r2SCAN+rVV10 gives ordered SnTe0.75Se0.25 (Cmmm) a nearest neighbours (Sn–Se) of 3.05 Å and a nearest neighbours (Sn–Te) of 3.12 Å. r²SCAN gives AlFe (Cmmm) a nearest neighbours (Fe–Fe) of 2.52 Å and a nearest neighbours (Fe–Al) of 2.55 Å. r2SCAN+rVV10 predicts that EuSn2I6 (R-3m) has a nearest neighbours (Sn–I) of 3.19 Å and a nearest neighbours (Eu–I) of 3.22 Å. r²SCAN predicts that ScMg2Au3 (P-3m1) has a nearest neighbours (Mg–Au) of 2.83 Å and a nearest neighbours (Sc–Au) of 2.85 Å.